compound & symmetry & case & functional & result \\
\hline
Li$_2$ZnSnS$_2$Se$_2$ & #5 & - & HSE06 & conduction-band effective mass 0.24 m0 \\
TbRu₂B₂ & I4/mmm, no. 139 & -1.5% uniaxial strain along [110] & r²SCAN & V/N 15 Å³/atom \\
magnesium boron nitride & #194 & at 8 GPa & HSE06 & computed E$_g$ 2.7 eV \\
Y$_2$AlInI$_8$ & #2 & - & GW (G₀W₀@r2SCAN) & computed E$_g$ 2.1 eV \\